Calculated properties

- AlMe2Cl adsorbed on GaN(10-10), with one OH on each top Ga and one H on each top N, molecularly adsorbed at 1.01 per nm²: rev-vdW-DF2//r²SCAN+rVV10 (remark: not checked against measurements) adsorption energy (against half a free [AlMe2Cl]2 molecule) -1.05 eV
- AlMe2Cl adsorbed on bare α-quartz SiO2(0001), closed by siloxane bridges, molecularly adsorbed at 0.70 per nm²: HSE06-D3//r²SCAN+rVV10 (remark: not checked against measurements) adsorption energy (against half a free [AlMe2Cl]2 molecule) 0.04 eV